First-principles data

[r2SCAN] BeHg3Se6Zn2 (Cm, no. 8), on the lattice of BeHg3Zn2S6: mean nearest-neighbour distance = 2.341 angstrom, mean first-shell distance at the Se site = 2.433 angstrom
[PBE] FeMnPd2 (I-4m2, no. 119), on the lattice of MnFeNi2: mean nearest-neighbour distance = 2.512 angstrom, mean distance d_avg of the 12 nearest atoms from the Pd site = 2.557 angstrom
[PBEsol] LaRuSi (P4/nmm, no. 129), -4.5% biaxial strain in the (001) plane, other dimensions held: mean nearest-neighbour distance = 2.594 angstrom, smallest first-neighbour distance of ruthenium = 2.370 angstrom, maximum distance from Ru to its first-shell neighbors = 2.370 angstrom
[r2SCAN] LaNbO4 (P-4m2), on the lattice of YNbO4: mean nearest-neighbour distance = 2.136 angstrom, mean distance d_avg of the 4 nearest atoms from the La site = 2.272 angstrom
[PBE] Ag4CoFe3Pt4 (Pmm2, no. 25), on the lattice of Fe3CoPt4Ni4: mean nearest-neighbour distance = 2.588 angstrom, mean distance d_avg of the 12 nearest atoms from the Ag site = 2.648 angstrom
[PBE] Cs4BiNbBr12 (R-3m), on the lattice of Cs4BiNbI12: mean nearest-neighbour distance = 2.942 angstrom, mean first-shell distance at the Br site = 2.726 angstrom
[PBE] NiO (P42/mnm, no. 136), on the lattice of ZnO: mean nearest-neighbour distance = 1.985 angstrom, mean distance d_avg of the 4 nearest atoms from the Ni site = 2.005 angstrom
[PBEsol] Li6NbAsO8 (P2), +3% uniaxial strain along [010], other dimensions held: mean nearest-neighbour distance = 1.939 angstrom, smallest first-neighbour distance of lithium = 1.997 angstrom, maximum distance from Li to its first-shell neighbors = 2.556 angstrom
[PBE] ordered RuGe0.5Si0.5 (Pmn21, no. 31), on the lattice of Ni2GeSi: mean nearest-neighbour distance = 2.382 angstrom, mean distance d_avg of the 10 nearest atoms from the Ru site = 2.548 angstrom
[PBEsol] ordered BeZn0.5Cd0.5O2 (Pm, no. 6), -1.5% uniaxial strain along [100], other dimensions held: mean nearest-neighbour distance = 1.740 angstrom, smallest first-neighbour distance of beryllium = 1.569 angstrom, maximum distance from Be to its first-shell neighbors = 1.750 angstrom
[rev-vdW-DF2] ordered Sn0.5Ge0.5S, two-dimensional structure: mean nearest-neighbour distance = 2.500 angstrom, vertical distance between the top and bottom atoms = 8.264 angstrom, cell parameter a = 3.862 angstrom, b-axis lattice constant = 4.315 angstrom, mean distance d_avg of the 3 nearest atoms from the S site = 2.573 angstrom
[LDA] C2HfSi (Cm, no. 8), -3% biaxial strain in the (001) plane, other dimensions held: mean nearest-neighbour distance = 1.933 angstrom, smallest first-neighbour distance of hafnium = 2.050 angstrom, maximum distance from Hf to its first-shell neighbors = 2.360 angstrom
[r2SCAN] Ga5TiV (Pmc21, no. 26), +2% biaxial strain in the (010) plane, other dimensions held: mean nearest-neighbour distance = 2.686 angstrom, smallest first-neighbour distance of vanadium = 2.666 angstrom, maximum distance from V to its first-shell neighbors = 2.800 angstrom
[PBEsol] Ge2Pb (P-3m1, no. 164), on the lattice of SnGe2: mean nearest-neighbour distance = 2.483 angstrom, mean distance d_avg of the 4 nearest atoms from the Pb site = 2.692 angstrom
[PBEsol] As2Cl2CrZn3 (Cmm2, no. 35), +4.5% shear strain between [010] and [001]: mean nearest-neighbour distance = 2.427 angstrom, smallest first-neighbour distance of chromium = 2.438 angstrom, maximum distance from Cr to its first-shell neighbors = 2.822 angstrom
[PBEsol] La3Ti2N3O4 (I-4m2), -4.5% biaxial strain in the (001) plane, other dimensions held: mean nearest-neighbour distance = 2.084 angstrom, smallest first-neighbour distance of lanthanum = 2.310 angstrom, maximum distance from La to its first-shell neighbors = 2.856 angstrom
[PBEsol] rock-salt SnTe (Fm-3m), +2% biaxial strain in the (001) plane, other dimensions held: mean nearest-neighbour distance = 3.145 angstrom, smallest first-neighbour distance of tin = 3.145 angstrom, maximum distance from Sn to its first-shell neighbors = 3.208 angstrom
[PBE] pyrite-type MgTe2 (Pa-3, no. 205), +1.5% biaxial strain in the (111) plane, other dimensions held: mean nearest-neighbour distance = 2.866 angstrom, smallest first-neighbour distance of tellurium = 2.794 angstrom, maximum distance from Te to its first-shell neighbors = 3.016 angstrom
[r2SCAN] HfTiS4 (Cmmm), on the lattice of HfTiSe4: mean nearest-neighbour distance = 2.499 angstrom, mean distance d_avg of the 3 nearest atoms from the S site = 2.587 angstrom
[PBEsol] ordered Al0.5Ga0.5P (P-4m2, no. 115), -3% biaxial strain in the (001) plane, other dimensions held: mean nearest-neighbour distance = 2.314 angstrom, smallest first-neighbour distance of phosphorus = 2.308 angstrom, maximum distance from P to its first-shell neighbors = 2.321 angstrom
[PBE] CdK2Se4Si (I-4, no. 82), +1.5% uniaxial strain along [110], other dimensions held: mean nearest-neighbour distance = 2.633 angstrom, smallest first-neighbour distance of selenium = 2.308 angstrom, maximum distance from Se to its first-shell neighbors = 2.309 angstrom
[PBEsol] B2MgO6Zr (R-3, no. 148), -2.25% biaxial strain in the (0001) plane, other dimensions held: mean nearest-neighbour distance = 1.513 angstrom, smallest first-neighbour distance of zirconium = 2.084 angstrom, maximum distance from Zr to its first-shell neighbors = 2.084 angstrom
[PBE] Co9NbTa2 (P4/mmm, no. 123), +1.5% uniaxial strain along [110], other dimensions held: mean nearest-neighbour distance = 2.573 angstrom, smallest first-neighbour distance of niobium = 2.573 angstrom, maximum distance from Nb to its first-shell neighbors = 2.611 angstrom
[PBEsol] AlFeLa2O6 (R-3, no. 148), -4.5% uniaxial strain along [0001], other dimensions held: mean nearest-neighbour distance = 1.984 angstrom, smallest first-neighbour distance of oxygen = 1.861 angstrom, maximum distance from O to its first-shell neighbors = 1.889 angstrom